DD-PBE0 on HSE06 geometries predicts that antisite B on the N sublattice paired with antisite B on the N sublattice (BN–BN) in h-BN (space group #194) (at the measured lattice, charge +1, spin 1/2, about Cs symmetry, nucleus: N with 3 B at 1.45 Å, 3.56 Å from the atom with the most spin, mean of 2 alike) has a ¹⁴N isotropic hyperfine coupling constant of 2.73 MHz, a ¹⁴N anisotropic hyperfine constant b (A∥ = a + 2b) of 1.64 MHz, a ¹⁴N quadrupole coupling constant e²qQ/h of 0.09 MHz and a site spin magnetisation (Voronoi-cell integration) of 0.030 electrons.

hybrid DFT (HSE06) predicts that an Al-for-Si substitution paired with a Mg-for-Si substitution (AlSi–MgSi) in beta-Si3N4 (space group #176) (charge 0, spin 1/2, about C1 symmetry, nucleus: N with 2 Si at 1.73 Å and 1 Mg at 2.05 Å, with the most spin) has a ¹⁴N isotropic hyperfine coupling constant of 21.8 MHz, a ¹⁴N anisotropic hyperfine constant b (A∥ = a + 2b) of 33.7 MHz, a ¹⁴N quadrupole coupling constant e²qQ/h of 4.37 MHz, a nuclear quadrupole coupling asymmetry η of 0.67, a site spin magnetisation (Voronoi-cell integration) of 0.709 electrons and a s-projected spin magnetization within the atom's PAW sphere of 0.017 electrons.

hybrid DFT (HSE06) predicts that a Pt-for-Al substitution (PtAl) in wurtzite AlN (space group #186) (charge -1, spin 1, about Cs symmetry, nucleus: N with 3 Al at 1.82 to 1.85 Å and 1 Pt at 2.17 Å, 2.17 Å from the atom with the most spin, mean of 2 alike) has a ¹⁴N isotropic hyperfine coupling constant of 8.86 MHz, a ¹⁴N anisotropic hyperfine constant b (A∥ = a + 2b) of 3.83 MHz, a ¹⁴N quadrupole coupling constant e²qQ/h of 2.10 MHz, a nuclear quadrupole coupling asymmetry η of 0.23, a site spin magnetisation (Voronoi-cell integration) of 0.171 electrons and a s-projected spin magnetization within the atom's PAW sphere of 0.008 electrons.

PBEsol on HSE06 geometries predicts that a F-for-N substitution paired with a Zn-for-Ga substitution (FN–ZnGa) in wurtzite GaN (charge 0, spin 1/2, about C1 symmetry, nucleus: N with 4 Ga at 1.94 to 1.96 Å, 1.96 Å from the atom with the most spin, the lower in isotropic coupling's size of 2 such) (remark: this charge is never the stable one) has a ¹⁴N isotropic hyperfine coupling constant of 24.4 MHz, a ¹⁴N anisotropic hyperfine constant b (A∥ = a + 2b) of 2.37 MHz, a ¹⁴N quadrupole coupling constant e²qQ/h of -0.23 MHz and a site spin magnetisation (Voronoi-cell integration) of 0.056 electrons.